When the L12-Al₃Sc(111)/O (3.5 nm⁻²)/L12-Al₃Sc(111) stack (listed from the bottom up, close-packed rows parallel, the two leads aligned) is calculated with PBEsol + Landauer transport (remark: the same calculation in r2SCAN missed its lab check on sharp joins of pure metals; an idealized interface), the resistance-area product is 1.17 fΩ m², the mean electron reflectivity is 38.8 % and the Landauer conductance per unit area is 0.3315 ×10¹⁵ S/m².